Simulation summary

Q: What does DFT (PBE) give for AuCu3-type In3Y?
A: The density of states within about 0.2 eV of the Fermi level is 0.447 states/eV per atom and the mean Fermi velocity is 7.379 10⁵ m/s.

Q: What does DFT (PBE) give for hcp Zn in P63/mmc (at 4 GPa)?
A: The density of states within about 0.2 eV of the Fermi level is 0.190 states/eV per atom and the mean Fermi velocity is 14.72 10⁵ m/s.

Task: estimate the DFT (PBEsol) result for intermetallic TiAgAl2 in P4/mmm.
Answer: density of states within about 0.2 eV of the Fermi level 0.560 states/eV per atom, mean Fermi velocity 3.754 10⁵ m/s, shear modulus (Hill average) 50.24 GPa, Young's modulus (Hill average) 131.9 GPa, elastic constant C11 200.8 GPa and elastic constant C12 51.45 GPa

Q: What does DFT (PBE) give for hexagonal ReB2 in P63/mmc (+1% uniaxial strain along [0001], other dimensions held)?
A: The density of states within about 0.2 eV of the Fermi level is 0.226 states/eV per atom, the energy relative to the unstrained cell is 2.855 meV/atom and the uniaxial stress, positive in tension is 9.812 GPa.

Q: What does revPBE give for Sc3AlN (scandium aluminum nitride) in Pm-3m?
A: The density of states within about 0.2 eV of the Fermi level is 0.463 states/eV per atom.

Task: estimate the DFT (PBEsol) result for AlB2-type ScB2.
Answer: density of states within about 0.2 eV of the Fermi level 0.307 states/eV per atom, mean Fermi velocity 6.070 10⁵ m/s, Drude plasma energy (mean over directions) 5.682 eV, Drude plasma energy (in the basal plane) 5.821 eV, Drude plasma energy (along c) 5.394 eV and resistivity times mean free path, ρλ (mean over directions) 9.628 10⁻¹⁶ Ω m²

Q: What does DFT (PBEsol) give for Al2NP in R-3m?
A: The density of states within about 0.2 eV of the Fermi level is 0.205 states/eV per atom, the mean Fermi velocity is 8.195 10⁵ m/s, the Drude plasma energy (mean over directions) is 5.765 eV, the Drude plasma energy (in the basal plane) is 6.245 eV, the Drude plasma energy (along c) is 4.659 eV and the resistivity times mean free path, ρλ (mean over directions) is 13.08 10⁻¹⁶ Ω m².

Task: estimate the revPBE result for beta-brass (CuZn) in Pm-3m.
Answer: density of states within about 0.2 eV of the Fermi level 0.257 states/eV per atom and mean Fermi velocity 13.32 10⁵ m/s

Task: estimate the r2SCAN meta-GGA result for 1T-TiLiS2 in P-3m1.
Answer: density of states within about 0.2 eV of the Fermi level 0.535 states/eV per atom and mean Fermi velocity 3.578 10⁵ m/s

Task: estimate the LAK result for Ni3S2 in R32.
Answer: density of states within about 0.2 eV of the Fermi level 0.400 states/eV per atom

Task: estimate the DFT (PBEsol) result for intermetallic CdAu3 in Pm-3m.
Answer: density of states within about 0.2 eV of the Fermi level 0.303 states/eV per atom, mean Fermi velocity 11.85 10⁵ m/s, shear modulus (Hill average) 23.70 GPa, Young's modulus (Hill average) 67.50 GPa, elastic constant C11 166.3 GPa and elastic constant C12 138.4 GPa

Q: What does PBE+D3(BJ) give for intermetallic LiAg in Pm-3m (using the MgAg cell parameters)?
A: The density of states within about 0.2 eV of the Fermi level is 0.296 states/eV per atom, the Drude plasma energy (mean over directions) is 6.981 eV and the resistivity times mean free path, ρλ (mean over directions) is 11.02 10⁻¹⁶ Ω m².